Calculated properties

Within ωB97X-D3(BJ), the gas-phase proton-transfer ligand exchange between CuI and (CH3)2NNH2 forming Cu(CH3N(CH3)NH) + HI is found to have a Cu-I distance (reacting bond in the first reactant) of 2.37 Å, a Cu-I Mayer bond order (reacting bond in the first reactant) of 1.04, a Hirshfeld charge on the Cu in the first reactant of 0.36 e, a H-N distance (reacting bond in the second reactant) of 1.01 Å and a H-N Mayer bond order (reacting bond in the second reactant) of 0.99.
Within ωB97X-D3(BJ), an intermediate minimum on the potential energy surface for the gas-phase ligand exchange CuI + AlH(CH3)2 → CuH + Al(CH3)2I (singlet state, after bond formation but before bond cleavage) is found to have a Cu-I distance (bond that the reaction breaks) of 2.46 Å, a Cu-I Mayer bond order (bond that the reaction breaks) of 0.71, a Al-H distance (bond that the reaction breaks) of 1.83 Å, a Al-H Mayer bond order (bond that the reaction breaks) of 0.44, a Cu-H distance (bond that the reaction forms) of 1.60 Å and a Cu-H Mayer bond order (bond that the reaction forms) of 0.53.